{"formula": "AuSb", "sg": "R-3m, No. 166", "case": "Sn_{Sb} defect, on 1 of 14 sublattice sites", "xc": "vdW-DF", "electronic DOS in a window of about ±0.4 eV centered on the Fermi energy [states/eV per atom]": 0.441}